- amorphous Ga-Zn mixed oxide with a molar Ga-to-Zn ratio of 1:5, Zn atom (bonded to 4 O; 3.46 Å from the defect) at interstitial H (charge -1; as H on metal; nearest metals Zn at 1.6 Å, Zn at 1.8 Å, Zn at 3.0 Å, Zn at 3.0 Å and Zn at 3.2 Å): HSE06 on r2SCAN geometries (remark: such values missed their lab check; a learned potential made the glass; usually not the lowest form at this charge) ⁶⁷Zn quadrupole coupling constant (C_Q) 22.6 MHz
- amorphous Ga-Zn mixed oxide with a molar Ga-to-Zn ratio of 1:2, Zn atom (bonded to 4 O; 3.53 Å from the defect) at an O vacancy holding one H (charge -1; as H on metal; the missing O was bonded to 4 Zn; nearest metals Zn at 1.8 Å, Zn at 1.8 Å, Zn at 2.0 Å, Zn at 2.2 Å and Ga at 3.1 Å): r2SCAN meta-GGA (remark: such values missed their lab check; a learned potential made the glass; it may ionize in a larger cell; metals trap two of the electrons, and in HSE06 such forms are almost never as stable as charge +1) ⁶⁷Zn quadrupole coupling constant (C_Q) -19.6 MHz, EFG tensor asymmetry 0.84
- amorphous In-Zn mixed oxide with a molar In-to-Zn ratio of 1:2, Zn atom (bonded to 3 O; to 4 O without the defect; 1.64 Å from the defect) at an O vacancy (charge 0; the missing O was bonded to 2 In and 1 Zn; nearest metals In at 1.6 Å, Zn at 1.6 Å, In at 2.1 Å, Zn at 2.9 Å and Zn at 3.2 Å): r2SCAN meta-GGA (remark: such values missed their lab check; a learned potential made the glass) ⁶⁷Zn quadrupole coupling constant (C_Q) -10.5 MHz, EFG tensor asymmetry 0.39